DFT results

r2SCAN gives SrCuSn4 (P2_1/m) a lightness in the CIE L*a*b* color space of 87, a color coordinate a* of 0.00, a CIE 1976 b* coordinate of 1 and a chroma in the CIE L*a*b* colour space of 1. r2SCAN gives Hf3Zr2 (Cmcm) a lightness in the CIE L*a*b* color space of 82, a color coordinate a* of -3, a CIE 1976 b* coordinate of 1 and a chroma in the CIE L*a*b* colour space of 3. r2SCAN predicts that Sr2Cu4AuAs3 (P-4m2) has a lightness in the CIE L*a*b* color space of 71, a color coordinate a* of 9, a CIE 1976 b* coordinate of 6 and a chroma in the CIE L*a*b* colour space of 11. r2SCAN gives W2Mo9 (C2/m) a lightness in the CIE L*a*b* color space of 81, a color coordinate a* of 1, a CIE 1976 b* coordinate of -1 and a chroma in the CIE L*a*b* colour space of 2. r2SCAN gives HfNi2ZnAl4 (I4/mmm) a lightness in the CIE L*a*b* color space of 74, a color coordinate a* of 1, a CIE 1976 b* coordinate of 0.00 and a chroma in the CIE L*a*b* colour space of 1. r2SCAN predicts that CuAl (P2_13) has a lightness in the CIE L*a*b* color space of 90, a color coordinate a* of -1, a CIE 1976 b* coordinate of 1 and a chroma in the CIE L*a*b* colour space of 1. r2SCAN gives TiPd2Au2 (P21/m) a lightness in the CIE L*a*b* color space of 80, a color coordinate a* of 0.00, a CIE 1976 b* coordinate of -7 and a chroma in the CIE L*a*b* colour space of 7. r2SCAN predicts that CaY2MgO (P4/mmm) has a lightness in the CIE L*a*b* color space of 76, a color coordinate a* of -1, a CIE 1976 b* coordinate of -4 and a chroma in the CIE L*a*b* colour space of 4. r2SCAN predicts that Pd3B (Imm2) has a lightness in the CIE L*a*b* color space of 81, a color coordinate a* of 2, a CIE 1976 b* coordinate of 7 and a chroma in the CIE L*a*b* colour space of 7. r2SCAN predicts that Rh4Zn3Al (P4/mmm) has a lightness in the CIE L*a*b* color space of 76, a color coordinate a* of -1, a CIE 1976 b* coordinate of 0.00 and a chroma in the CIE L*a*b* colour space of 1. r2SCAN predicts that Pd2CuAl (P4/mmm) has a lightness in the CIE L*a*b* color space of 81, a color coordinate a* of -1, a CIE 1976 b* coordinate of 8 and a chroma in the CIE L*a*b* colour space of 8. r2SCAN+rVV10 gives Y3MgIn3Te8 (R-3m) a lightness in the CIE L*a*b* color space of 65, a color coordinate a* of 0.00, a CIE 1976 b* coordinate of -6 and a chroma in the CIE L*a*b* colour space of 6.